## In5GaP6 (Pm, monoclinic)
DFT (PBE) results
CBM effective mass: 0.04 mₑ

## Pd8Ge3Si (Pmm2, orthorhombic), on the lattice of Ni8Ge3Si
DFT (PBEsol) results
density of states N(E) averaged over approximately EF ± 0.4 eV: 0.322 states/eV per atom

## Ti2HfCN2 (P-3m1, trigonal)
PET-OMat-S (machine-learned potential) results
compression modulus: 247 GPa

## MgZnSnGeO6 (R3, rhombohedral), at 4 GPa
MACE-MPA-0+D3(BJ) (machine-learned potential) results
volume: 11 Å³/atom

## macedonite (PbTiO3), at 10 GPa
PBE0 results
calculated minimum vertical band gap: 3.511 eV

## GeSc2Te4, sheet, +2.4% biaxial strain in its plane
rev-vdW-DF2 results
E_strain: 7.202 meV per atom
mean in-plane 2D stress (positive = tensile): 2.550 N/m

## In2GaSbAs2 (P3m1, trigonal)
PET-OMAD-S (machine-learned potential) results
compression modulus: 50 GPa

## rock-salt ZrN (Fm-3m)
DFT (r2SCAN) results
cell parameter a: 4.588 Å
mass density: 7.239 g/cm³
average nearest-neighbor distance ⟨dNN⟩: 2.294 Å
expt.: a = 4.56 Å (NaCl type), density = 7.349 g/cm³ (NaCl type, X-ray density)

## high quartz (SiO2), -4.5% uniaxial strain along [1-100]
PET-OMAD-S (machine-learned potential) results
E_strain: 9.892 meV per atom
uniaxial normal stress (compression negative): -4.881 GPa

## NiB (P63/mmc, hexagonal), +2% biaxial strain in the (0001) plane
DFT (PBEsol) results
density of states N(E) averaged over approximately EF ± 0.2 eV: 0.554 states/eV per atom
average band velocity magnitude at EF: 3.746 10⁵ m/s
E_strain: 5.739 meV per atom
direction-averaged in-plane stress σip (positive for tension): 5.470 GPa

## W2Mo2Se7Te (Pm, monoclinic)
PET-OMAD-S+D3(BJ) (machine-learned potential) results
volume: 19 Å³/atom

## Al4TeSeS2 (P3m1, trigonal), +1% uniaxial strain along [11-20]
PBE+D3(BJ) results
average Poisson strain: -0.242 %

## Y2NbTe2S (P-3m1, trigonal)
SCAN results
density of states N(E) averaged over approximately EF ± 0.2 eV: 0.707 states/eV per atom

## Ge7Si (P3m1, trigonal), -0.5% biaxial strain in the (0001) plane
GFN1-xTB (tight binding) results
E_strain: 0.575 meV per atom
direction-averaged in-plane stress σip (positive for tension): -0.750 GPa

## Pb3HgSe4 (R-3m, rhombohedral)
DFT (PBE) results
frequency of the lowest Γ-point optical mode (negative values denote imaginary frequencies): 24.80 cm^-1

## SnPtS2Se2 (Pm, monoclinic)
MACE-MPA-0+D3(BJ) (machine-learned potential) results
remark: without LO-TO splitting
highest Γ-point phonon frequency: 306 cm^-1